compound  symmetry  system  functional  result
La8Ge5Sn  I-4  neutral Ge interstitial, 28-atom cell  r2SCAN meta-GGA  density of electronic states g(E) within roughly 0.4 eV on either side of the Fermi level 0.440 states/eV per atom
PbAl2ZrO6  P-3m1  -  HSE06 hybrid DFT  volume 12.2 Å³ per atom